1. zinc-blende ZnSe in F-43m, complex of a Se vacancy defect and a N-on-Se substitution, charge +1, atom: Se with 4 Zn at 2.37 to 2.50 Å, 4.0 Å from the defect: r2SCAN ΔSCF (remark: such values missed their lab check, which had only other elements) core-level Se 3d binding-energy shift (relative to the perfect crystal) 0.53 eV, initial-state part of the Se 3d shift (relative to the perfect crystal) 0.52 eV, final-state (screening) part of the Se 3d shift (relative to the perfect crystal) 0.01 eV
2. M-phase (P21/c) Hf0.5Zr0.5O2 (111) film with 6 layers of metal ions and vacuum on both sides, Hf and Zr in alternate planes, bare, doped with 1 Si for Hf per 49 Å² cell, dopants in the outermost cation layer: r2SCAN+rVV10 (remark: not checked against measurements; includes a lasting rearrangement of the host) solution energy (taking up α-cristobalite and giving off monoclinic HfO2) 0.250 eV per Si, change on doping in the vacuum-level step (face near the dopants minus far face) 0.33 eV
3. MeCp overlayer on Rh(100), 1.82 nm² surface supercell: optB88-vdW//rev-vdW-DF2 (remark: not checked against measurements) mean formation energy per adsorbate (0.6 per nm², against CH4(g) and H2(g)) 3.64 eV, mean formation energy per adsorbate (1.1 per nm², against CH4(g) and H2(g)) 3.68 eV, mean formation energy per adsorbate (1.7 per nm², against CH4(g) and H2(g)) 3.71 eV, mean formation energy per adsorbate (2.2 per nm², against CH4(g) and H2(g)) 3.73 eV, mean formation energy per adsorbate (2.8 per nm², against CH4(g) and H2(g)) 3.84 eV
4. H interstitial in amorphous Al-Sn-Zn-O (Al:Sn:Zn = 1:2:4), mean across sites, EF at CBM, reservoir ½H2: HISS (remark: a learned potential made the glass; not checked against measurements; some of its traps are shallow in r2SCAN, and may ionise in a larger cell) formation energy (charge -1) -0.31 eV
5. gaseous Ga(allyl)2, name: bis(allyl)gallium: binary-encounter-Bethe (BEB) theory on Hartree-Fock orbitals with an ωB97M-V threshold (remark: this method missed its lab check) peak total electron-impact ionization cross section 18.3 Å²
6. the reaction SiF3N(CH3)2* → SiF2N(CH3)2* + F* on Si/Ti-terminated Ti5Si3(0001): harmonic transition-state theory on optB88-vdW//rev-vdW-DF2 (remark: the same calculation in rev-vdW-DF2 missed its lab check on barriers; the program warned about an electronic state; the barrier may be too low, as DFT didn't follow the whole path) log10 of the forward rate constant in s⁻¹ (200 °C) 11.9, log10 of the forward rate constant in s⁻¹ (300 °C) 12.1, log10 of the forward rate constant in s⁻¹ (400 °C) 12.3, log10 of the backward rate constant in s⁻¹ (300 °C, per site at unit coverages) -1.2, log10 of the reaction probability per collision from the gas (300 °C) 0.0
7. c-diindium trioxide, complex of a W-on-In substitution and an Al-on-In substitution, charge +3, on the In site with 6 O at 2.13 to 2.23 Å, atom: W with 6 O at 1.85 to 2.11 Å, part of the defect: HSE06 ΔSCF on r2SCAN geometries (remark: such values missed their lab check, which had only other elements) core-level W 4f binding-energy shift (relative to W on In's site at charge +3) -0.14 eV
8. SiH3Cl* → SiH3* + Cl* on Si-terminated C54-TiSi2(111) with 15.4 F/nm² preadsorbed, 1.36 nm² surface supercell: RPBE//rev-vdW-DF2 (remark: the surface itself rearranges; the layer rearranges into a lower form than its reference; the layer has a lower arrangement that the search missed; the barrier may be too high, as the path starts above the reactants' lowest state; counts from the reactant's rearranged layer; the top may be too high, as its layer is in a higher form than the reactant's; may include a further rebuilding of the surface) activation barrier from the adsorbed reactant 2.94 eV
9. the transition state of the gas-phase ligand exchange SiH2I2 + SnCl4 → SiHClI2 + SnHCl3, singlet path: ωB97X-D3(BJ) Sn-H distance (forming bond) 1.89 Å, Sn-H Mayer bond order (forming bond) 0.43
10. polar o-HfO2 with 12.5% of the cations replaced by Sc and 3.12% of the O sites left vacant as compensation, εxx = εyy = 0% referred to the polar phase's (111) plane, this phase's own lowest-energy orientation, one SQS realization, Hf28Sc4O62: LDA (remark: not checked against measurements) energy relative to the polar Pca21 film 0.0 meV per formula unit
11. amorphous In-Zn oxide (In:Zn = 1:2), H atom (neighbours Zn at 1.81 Å (which has 3 O), Zn at 1.83 Å (3 O), Zn at 1.86 Å (3 O); nearest O at 2.71 and 2.74 Å) at an O vacancy holding one H (charge +1; as H on metal; the missing O was bonded to 4 Zn; nearest metals Zn at 1.9 Å, Zn at 1.9 Å, Zn at 2.0 Å, Zn at 2.5 Å and Zn at 3.5 Å): LAK on r2SCAN geometries (remark: such values missed their lab check, which had only other elements; a learned potential made the glass) quadrupole coupling C_Q of ²H -0.031 MHz, field-gradient asymmetry η 0.52
12. outward hopping of atomic C at the Ti(0001) facet, C areal density 1.9 nm⁻², from the energetically preferred site 2.15–4.3 Å below the surface to that in the top 2.15 Å: rev-vdW-DF2 + harmonic transition-state theory (remark: this method missed its lab check; magnetic, but relaxed without spin; a whole plane shifted sideways, so it may depend on the slab's size) log10 of the rate constant in s⁻¹ (200 °C) -3.9, log10 of the rate constant in s⁻¹ (300 °C) -0.9, log10 of the rate constant in s⁻¹ (400 °C) 1.2
13. bare Ru(0001) surface, band of the skeletal bend at N bonded to two C and two Ru (mixed with the antisymmetric Ru-N stretch of N bonded to two C and two Ru; the 2nd highest in wavenumber of 3 such; one mode per cell) at the reacting site before the step NMe2* → MeN=CH2* + H* (earlier: NMe2 is adsorbed alone), 1.0 nm² supercell: r2SCAN+rVV10 (remark: not checked against measurements) infrared intensity (per cell, field normal to the surface) 0.0 km/mol
14. an extra Mn atom in porous organosilicate glass (SiCOH) with two methyl groups to three Si, mean over cells' lowest sites: r²SCAN (remark: not checked against measurements; the glass is a bond-switching model) transition level above valence band (+2/+1) 2.58 eV, transition level above valence band (+1/0) 3.13 eV
15. columbium carbide in Fm-3m, Rh diffusion by exchange with a vacancy, C sublattice, paired with V_C, rich limits at the elemental references or the onset of spontaneous vacancy formation, other compounds not considered: optB86b-vdW on r2SCAN geometries (remark: the same calculation in r2SCAN missed its lab check; diffusion in real samples may be far faster) activation energy of diffusion with equilibrium vacancies (Nb-rich) 2.73 eV, activation energy of diffusion with equilibrium vacancies (C-rich) 2.86 eV
16. 4H-SiC:Ti (P63mc, [Ti] = 3.0×10²¹ cm⁻³, 6.25% of Si sites), periodic array of neutral dopants, site beside 4 C (quasi-cubic), at the undoped r2SCAN lattice, site symmetry 3m: r²SCAN (remark: not checked against measurements; another form is close in energy, and other methods may prefer it) mean nearest-neighbor distance of Ti 1.988 Å, shortest nearest-neighbor distance of Ti 1.978 Å, longest nearest-neighbor distance of Ti 2.018 Å, displacement of Ti from the lattice site 0.02 Å, mean nearest-neighbor distance of the replaced atom in the undoped host 1.885 Å, mean linear lattice strain if the cell were freed 0.557 %
17. cubic zinc-blende Zn0.67Mg0.33O with Ce substituted on 2.08% of the cation sites and 2.08% of the cation sites left vacant for charge compensation, σ = 0, single SQS configuration, Zn30Mg16CeO48: r2SCAN+rVV10 mean Bader charge of Zn 1.26 e, mean Bader charge of Mg 1.73 e, mean Bader charge of Ce 2.33 e, mean Bader charge of O -1.42 e
18. β-Si3N4(0001) slab with 6.0 F and 6.0 NH per nm² on its surface, Al atom (bonded to O and 2 C, and to F of the surface) of intact adsorbed AlMe2(OiPr), θ = 0.67 nm⁻²: r2SCAN ΔSCF on r2SCAN+rVV10 geometries (remark: not checked against measurements; at best metastable, as a reacted form is lower) core-level Al 2p3/2 binding-energy shift (relative to Al bonded to O and 2 C in gaseous AlMe2(OiPr)) -0.96 eV, initial-state part of the Al 2p3/2 shift (relative to Al bonded to O and 2 C in gaseous AlMe2(OiPr)) -0.11 eV, final-state (screening) part of the Al 2p3/2 shift (relative to Al bonded to O and 2 C in gaseous AlMe2(OiPr)) -0.85 eV
19. amorphous In-Zn oxide (In:Zn = 1:3), O atom (bonded to 4 Zn; 3.81 Å from the defect) at an O vacancy holding two H (charge 0; as two H on metals; the missing O was bonded to 1 In and 3 Zn; nearest metals In at 2.0 Å, Zn at 2.1 Å, Zn at 2.1 Å, Zn at 2.3 Å and In at 3.3 Å): r²SCAN (remark: not checked against measurements; a learned potential made the glass; with the core hole its sign may differ) initial-state O 1s binding-energy shift (relative to its element's mean in the defect-free film) 0.05 eV, initial-state O 1s binding-energy shift (relative to the same atom without the defect) 0.03 eV
20. ruthenium monosilicide in Pm-3m, Ca diffusion by exchange with a vacancy, Ru-site substitutional–vacancy pair, vacancy also on the Ru site: optB86b-vdW on r2SCAN geometries (remark: the same calculation in r2SCAN missed its lab check; may not be converged with the cell's size; an upper bound) activation energy of diffusion at a fixed vacancy concentration 2.95 eV
21. Ni3Si in Pm-3m, He trapped at a vacancy of Si, He next to 12 Ni: r²SCAN vibrational energy ħω of He in the fixed host (lowest of three modes) 49 meV, vibrational energy ħω of He in the fixed host (middle of three modes) 49 meV, vibrational energy ħω of He in the fixed host (highest of three modes) 49 meV
22. GeS2 glass, one triplet O2 molecule, most stable site in a single supercell, center 3.1 Å from the nearest unperturbed host atom, shortest guest–host distance d(O–S) = 3.09 Å: rev-vdW-DF2 on r2SCAN+rVV10 geometries (remark: not checked against measurements; a learned potential made the glass; the search can miss sites where the gas takes an electron or reacts) solution energy (from the free gas, negative if bound) -0.14 eV
23. reaction Ni(dmap)2* → Ni(CH3N(CH3)CH2C(CH3)O)(dmap)* + H* on Ni/Si-terminated NiSi(111) precovered with 3.9 CH3 per nm², 1.54 nm² cell, dmap: 1-dimethylamino-2-propoxide: r2SCAN+rVV10//rev-vdW-DF2 (remark: the same calculation in rev-vdW-DF2 missed its lab check on clean surfaces' barriers; the barrier may be far too high, as the path may not begin at the reactant's lowest pose; the layer rearranges into a higher form than its reference, and a lower one may exist; the clean surface was searched harder than the layer; it binds differently on the clean surface) energy of the transition state less that on the clean surface, both relative to the gas 3.71 eV
24. InP (110) surface, otherwise clean, reaction CH3* → CH2* + H* (decomposition of an adsorbed fragment; the group's H moves to a surface P atom that is three or more bonds from its site, and its C atom bonds to a surface In atom that is two bonds from its site) at two bonded surface atoms (In-CH3 and P-H), surface cell area 1.47 nm²: ωB97M-V//r2SCAN+rVV10 (remark: r2SCAN+rVV10 missed its lab check on barriers) activation barrier 3.31 eV, reverse barrier 1.19 eV
25. H_i in a-In-Al-O (In:Al = 2:1), mean across sites: HSE06 (relaxed in HSE06) + transition-state theory with r2SCAN prefactors (remark: a learned potential made the glass; not checked against measurements) log10 of the lowest-barrier hop's rate per second (charge +1, the proton moves to another O, at 100 °C) 4.3, log10 of the lowest-barrier hop's rate per second (charge +1, the proton moves to another O, at 250 °C) 6.6, log10 of the lowest-barrier hop's rate per second (charge +1, the proton moves to another O, at 400 °C) 8.0
26. pristine Cu(110), C atom (in C6H5CoO; bonded to H, 2 C and Co, and to Cu of the surface; one of 2 alike) of the adsorbed product of the step CoCp(CO)2 → Co(C5H5)(CO)* + CO*, θ = 0.93 nm⁻²: PBEsol ΔSCF on r2SCAN+rVV10 geometries (remark: its lab check passed, but had no case like this; the product may have lower forms) core-level C 1s binding energy (from the Fermi level, calibrated to one measured line) 284.71 eV
27. the aqueous cleavage of the Ge-O bond of GeH(GeH3)2-OH (a cluster model of germanium) by water, 3 further explicit waters, in pure water, associative path: PBE0-D3(BJ)/SMD//B3LYP-D4 (remark: this method missed its lab check) Gibbs energy of the reactant complex relative to the separated reactants (25 °C) 8.7 kJ/mol, Gibbs energy of the intermediate relative to the separated reactants (adduct, 25 °C) 98.2 kJ/mol, Gibbs energy of the product complex relative to the separated reactants (25 °C) 7.3 kJ/mol
28. tetragonal rutile tin(IV) oxide, Pt interstitial, minimum-energy geometry along the jump path: GGA-PBEsol (remark: not checked against measurements) lowest principal value of the elastic dipole (positive if it expands the crystal) (charge +2, Fermi level at the valence band top) 7.5 eV, middle principal value of the elastic dipole (positive if it expands the crystal) (charge +2, Fermi level at the valence band top) 18.0 eV, highest principal value of the elastic dipole (positive if it expands the crystal) (charge +2, Fermi level at the valence band top) 25.8 eV
29. In on P's site near the interface of pseudomorphic In0.5Ga0.5As on InP(001), 5.2 Å into the InP from interface 1, at a site bonded to 4 In: HSE (remark: one site in one model) net spin moment (charge state +2) 0.00 μB, length of the In atom's shortest bond, to In (charge state +2) 2.723 Å, intrinsic atomic orbital (IAO) charge of the In atom (charge state +2) 0.12 e
30. the reaction RhCl(CO)2* → RhCl(CO)* + CO* on Si-terminated MnP-type RhSi(011) (axes b < a < c) precovered with 7.6 CH3 per nm², 1.58 nm² cell: optB88-vdW//rev-vdW-DF2 (remark: the same calculation in rev-vdW-DF2 missed its lab check on clean surfaces' barriers; the layer rearranges into a higher form than its reference, and a lower one may exist; the search may have missed a lower arrangement of the layer; the barrier may be far too high, as the top wasn't joined to the reactant; no saddle, as the path falls straight to the products) energy of the proposed path's top relative to the gas-phase reactant -1.44 eV
31. baddeleyite-type hafnium(IV) oxide, Mn-on-Hf substitution, q = -2, S = 5/2, n_def = 1×10²⁰ cm⁻³, without phonon–carrier scattering, orientational average: PBEsol (partly with r2SCAN force constants) + T-matrix and Boltzmann transport (remark: the same calculation in r2SCAN missed its lab check on dopants that give free carriers; the defect's scattering is probably a little low; leaves out scattering by the defect's spin or reorientation; the host's anharmonic force constants fit less well than usual) lattice thermal conductivity at 300 K (with only the defect's force-constant change) 10.2 W/(m K)
32. bare Ta(110), reaction BH3 → BH2* + H* (dissociative adsorption), 1.23 nm² cell: r2SCAN+rVV10 (remark: this method missed its lab check on barriers) activation barrier (from the adsorbed state) 0.09 eV, transition-state energy (relative to the separated reactants) -3.09 eV, reverse barrier 0.62 eV